{"compound": "cubic Pt", "space_group": "Fm-3m", "system": "diffusion of the Zr_Pt-V_Pt complex, path: the lowest for long-range travel", "method": "PBEsol", "remark": "a rival form or path lies close; this method missed its lab check", "lowest principal value of the migration dipole tensor, P_saddle − ⟨P_ground⟩ with the ground state averaged over its orientations (positive when it dilates the lattice) [eV]": -1.3, "second-largest eigenvalue of the migration dipole tensor P_sad − ⟨P_gs⟩, ground state averaged over its orientations, positive sign for dilation [eV]": 2.5, "largest eigenvalue of ΔP_ij = P_ij(saddle) − ⟨P_ij(ground state)⟩ averaged over orientations (positive for lattice expansion) [eV]": 10.3}
{"compound": "substrate-free ZrO2 film with a thickness of 8 cation layers, cut parallel to the (110) plane of the polar Pca21 crystal", "system": "polar axis c, at -3% biaxial strain, bare", "method": "LDA on r2SCAN+rVV10 geometries", "remark": "not checked against measurements", "energy of the equally strained parent crystal relative to the unstrained bulk monoclinic (P21/c) phase [meV per cation]": 69.4}